## Y4Pt3Ga (Pmm2)
MN15-L results
DOS near EF (about ±0.2 eV): 0.677 states/eV per atom

## TaW7 (P4/mmm)
HSE03 results
calculated bandgap energy: 0.00 eV

## MnGeO2 (Cmc2_1)
rev-vdW-DF2 results
calculated bandgap energy: 0.44 eV

## MnRe2O8 (P-3m1), +1.5% biaxial strain in the (0001) plane
PBEsol results
remark: not the ground state
maximum site-projected spin moment: 4.674 μB

## W3Ru2 (R-3m)
MACE-MPA-0 (machine-learned potential) results
remark: without LO-TO splitting
ω_max(Γ): 173 cm^-1

## Hf4Pt3Au (Pm)
HISS results
V/N: 18.9 Å³ per atom

## Sr4CaZn (P4/mmm), -3.6% biaxial strain parallel to (001)
r²SCAN results
V/N: 42.5 Å³ per atom

## Pb3SnHgSe5 (R3m)
PET-OMat-S (machine-learned potential) results
remark: without LO-TO splitting
ω_max(Γ): 145 cm^-1

## HgCu7 (Fm-3m)
GFN1-xTB (tight binding) results
B0: 59 GPa

## carbon dioxide (CO2) (P4_2/mnm), external pressure of 1 GPa
rVV10 results
remark: doubtful: two programs disagree under rVV10
harmonic average of the effective mass of holes over crystal directions: 2.619 mₑ

## Ca4Zn2N2AsP (Pm)
PBEsol results
heat of formation: -0.94 eV atom⁻¹

## W4ReMo3Sn4 (Amm2), -0.75% biaxial strain parallel to (100)
HSE06 results
DOS near EF (about ±0.4 eV): 0.307 states/eV per atom
elastic strain energy: 2.423 meV atom⁻¹
mean biaxial stress (tension positive): -2.953 GPa

## NaHg (Cmcm), external pressure of 2 GPa
PBEsol results
DOS near EF (about ±0.4 eV): 0.375 states/eV per atom

## Na2BaMnP2O8 (P-3m1)
HSE06 results
V/N: 12.8 Å³ per atom

## Zn2VSe4 (I-4), -1.2% biaxial strain parallel to (001)
HSE06 results
net magnetization: 0.14 μB per atom

## CsK2Cr3Te6 (C2/m), AFM, alternating (100) planes
HSE06 results
remark: doubtful: the k-points may have missed a band edge, or a crossing of bands
calculated bandgap energy: 0.79 eV

## CsCd4N2As (P4/mmm), keeping the CsZn4N2As lattice
SCAN results
DOS near EF (about ±0.2 eV): 0.138 states/eV per atom

## Li10Zn4O9 (P42/nmc)
HSE06 results
calculated bandgap energy: 4.15 eV

## In3NAs2 (P3m1)
LDA results
DOS near EF (about ±0.4 eV): 0.128 states/eV per atom

## bcc cobalt
rSCAN results
net magnetization: 1.91 μB per atom
experimental value: saturation moment per atom = 1.41 μB (bcc)

## C10H6Cl2N4 (P-1)
BEEF-vdW results
V/N: 12.9 Å³ per atom

## MnCo2In3 (P4/mmm)
PBEsol results
second-order elastic constant C13: 107.2 GPa
second-order elastic constant C33: 141.2 GPa
second-order elastic constant C44: 85.56 GPa
maximum site-projected spin moment: 3.077 μB
Poisson's ratio from the Hill-averaged bulk and shear moduli: 0.306
polycrystalline longitudinal sound velocity: 4.528 km s⁻¹

## BeSe (P-3m1)
rev-vdW-DF2 results
harmonic average of the effective mass of holes over crystal directions: 0.471 mₑ

## Na2SnBrI3 (I4mm), external pressure of 1.5 GPa
r²SCAN results
harmonic average of the effective mass of holes over crystal directions: 0.097 mₑ

## Hf3S5Te (P31m)
SG4 results
calculated direct gap Eg,dir: 1.190 eV

## Pt3AgIn2 (P4/mmm)
r²SCAN results
DOS near EF (about ±0.2 eV): 0.385 states/eV per atom
modulus of rigidity (Hill average): 20.51 GPa
E_Hill: 59.03 GPa
second-order elastic constant C11: 165.4 GPa
second-order elastic constant C12: 163.2 GPa
second-order elastic constant C13: 152.8 GPa

## Ag2Sc2Te3Se (Pc), on the lattice of Ag2In2Te3Se
r²SCAN results
calculated direct gap Eg,dir: 1.923 eV

## Pb4MgS2Se3 (R-3m)
optB88-vdW results
calculated bandgap energy: 0.54 eV

## Zr4NbC4 (I4/m)
HSE06 results
B0: 205 GPa

## Ag8Ge (I4/mmm)
r²SCAN results
V/N: 17.3 Å³ per atom

## Cu2C2N2SeO (P3m1)
PBEsol results
power reflection coefficient at 589 nm: 16.60 %
refractive index at 589 nm: 2.374
imaginary refractive index (589 nm): 0.057
refractive index at 193 nm: 1.734
imaginary refractive index (193 nm): 0.687

## ZrRh4Ga3 (R-3m), +1% biaxial strain parallel to (0001)
PET-MAD-S 1.6 (machine-learned potential) results
elastic strain energy: 2.357 meV atom⁻¹
mean biaxial stress (tension positive): 2.565 GPa